Simulation summary

orthorhombic CrIn₂TeO₈ (Cmmm) was studied in r2SCAN shifted to the HSE06 gap, where its refractive index in the long-wavelength limit equals 2.10, its electronic part of the relative permittivity (εel) equals 4.39, its refractive index at a wavelength of 589 nm equals 2.18, its long-wavelength birefringence equals 0.299, its Δn(589 nm) equals 0.377 and its direct-transition absorption onset at α = 1 × 10⁴ cm⁻¹ equals 3.30 eV.

Within r2SCAN+rVV10 shifted to the HSE06 gap, tetragonal SnSrCs₂Br₆ (P4/mmm) is found to have a refractive index in the long-wavelength limit of 2.00, an electronic part of the relative permittivity (εel) of 3.99, a refractive index at a wavelength of 589 nm of 2.11, a long-wavelength birefringence of 0.203, a Δn(589 nm) of 0.275 and a direct-transition absorption onset at α = 1 × 10⁴ cm⁻¹ of 1.74 eV.

Within r2SCAN+rVV10 shifted to the HSE06 gap, tetragonal BaSbSe₂F (P4/nmm) is found to have a refractive index in the long-wavelength limit of 5.57, an electronic part of the relative permittivity (εel) of 31.1, a refractive index at a wavelength of 589 nm of 2.69, a long-wavelength birefringence of 3.762, a Δn(589 nm) of 0.140 and a direct-transition absorption onset at α = 1 × 10⁴ cm⁻¹ of 0.31 eV.

Within r2SCAN shifted to the HSE06 gap, GeSi (P-3m1) is found to have a refractive index in the long-wavelength limit of 3.52, an electronic part of the relative permittivity (εel) of 12.4, a refractive index at a wavelength of 589 nm of 4.03, a long-wavelength birefringence of 0.103, a Δn(589 nm) of 0.296 and a direct-transition absorption onset at α = 1 × 10⁴ cm⁻¹ of 1.24 eV.

half-Heusler LuNiBi (F-43m) was studied in r2SCAN shifted to the HSE06 gap+SOC, where its refractive index in the long-wavelength limit equals 4.40, its electronic part of the relative permittivity (εel) equals 19.4, its refractive index at a wavelength of 589 nm equals 4.58, its direct-transition absorption onset at α = 1 × 10⁴ cm⁻¹ equals 0.77 eV, its calculated energy difference ΔE (absorption onset minus band gap) equals 0.63 eV and its direct-transition absorption onset at α = 10 × 10⁴ cm⁻¹ equals 1.20 eV.

monoclinic HgBa₂O₂At₂ (C2/m) was studied in r2SCAN+rVV10 shifted to the HSE06 gap, where its refractive index in the long-wavelength limit equals 2.15, its electronic part of the relative permittivity (εel) equals 4.63, its refractive index at a wavelength of 589 nm equals 2.24, its long-wavelength birefringence equals 0.082, its Δn(589 nm) equals 0.096 and its V-number equals 19.

Within r2SCAN+rVV10 shifted to the HSE06 gap, LiTl2SrBr5 (Cmc21) is found to have a refractive index in the long-wavelength limit of 1.99, an electronic part of the relative permittivity (εel) of 3.96, a refractive index at a wavelength of 589 nm of 2.06, a long-wavelength birefringence of 0.056, a Δn(589 nm) of 0.065 and a V-number of 20.

Within r2SCAN shifted to the HSE06 gap, tungsten bronze Nb₄ZrBa₃O₁₅ (P4bm) is found to have a refractive index in the long-wavelength limit of 2.14, an electronic part of the relative permittivity (εel) of 4.60, a refractive index at a wavelength of 589 nm of 2.21, a long-wavelength birefringence of 0.008, a Δn(589 nm) of 0.014 and a V-number of 25.

Within r2SCAN+U shifted to the HSE06 gap, monoclinic NH₅FeBP₂O₉ (P2₁/c) is found to have a refractive index in the long-wavelength limit of 1.63, an electronic part of the relative permittivity (εel) of 2.67, a refractive index at a wavelength of 589 nm of 1.66, a long-wavelength birefringence of 0.037, a Δn(589 nm) of 0.043 and a V-number of 34.

KCrAlH6 (P-6m2) was studied in r2SCAN shifted to the HSE06 gap, where its refractive index in the long-wavelength limit equals 2.78, its electronic part of the relative permittivity (εel) equals 7.71, its refractive index at a wavelength of 589 nm equals 1.95, its long-wavelength birefringence equals 1.299, its Δn(589 nm) equals 0.211 and its direct-transition absorption onset at α = 1 × 10⁴ cm⁻¹ equals 1.26 eV.

monoclinic C₁₆H₆Cl₂N₄ (P2₁/c) was studied in r2SCAN+rVV10 shifted to the HSE06 gap, where its refractive index in the long-wavelength limit equals 2.25, its electronic part of the relative permittivity (εel) equals 5.06, its refractive index at a wavelength of 589 nm equals 2.95, its long-wavelength birefringence equals 0.937, its Δn(589 nm) equals 1.820 and its direct-transition absorption onset at α = 1 × 10⁴ cm⁻¹ equals 2.30 eV.

tetragonal FeCs₄SbCl₁₂ (P4/mmm) was studied in r2SCAN+U+rVV10 shifted to the HSE06 gap, where its refractive index in the long-wavelength limit equals 1.83, its electronic part of the relative permittivity (εel) equals 3.34, its refractive index at a wavelength of 589 nm equals 1.97, its long-wavelength birefringence equals 0.018, its Δn(589 nm) equals 0.023 and its direct-transition absorption onset at α = 1 × 10⁴ cm⁻¹ equals 2.03 eV.

Within r2SCAN shifted to the HSE06 gap+SOC, GeAt2 (P-3m1) is found to have a refractive index in the long-wavelength limit of 3.43, an electronic part of the relative permittivity (εel) of 11.8, a refractive index at a wavelength of 589 nm of 4.26, a long-wavelength birefringence of 0.396, a Δn(589 nm) of 0.763 and a direct-transition absorption onset at α = 1 × 10⁴ cm⁻¹ of 1.32 eV.

La3PuO4Cl4 (Pmm2) was studied in r2SCAN shifted to the HSE06 gap, where its refractive index in the long-wavelength limit equals 1.92, its electronic part of the relative permittivity (εel) equals 3.70, its refractive index at a wavelength of 589 nm equals 1.95, its long-wavelength birefringence equals 0.035, its Δn(589 nm) equals 0.037 and its V-number equals 48.

Within r2SCAN+rVV10 shifted to the HSE06 gap, triclinic C₂₆H₃₂CaN₂O₁₄P₂ (P-1) is found to have a refractive index in the long-wavelength limit of 1.74, an electronic part of the relative permittivity (εel) of 3.01, a refractive index at a wavelength of 589 nm of 1.78, a long-wavelength birefringence of 0.330, a Δn(589 nm) of 0.379 and a V-number of 22.

Within r2SCAN+rVV10 shifted to the HSE06 gap, trigonal ThNaRbCl₆ (P-31c) is found to have a refractive index in the long-wavelength limit of 1.60, an electronic part of the relative permittivity (εel) of 2.57, a refractive index at a wavelength of 589 nm of 1.62, a long-wavelength birefringence of 0.008, a Δn(589 nm) of 0.008 and a V-number of 46.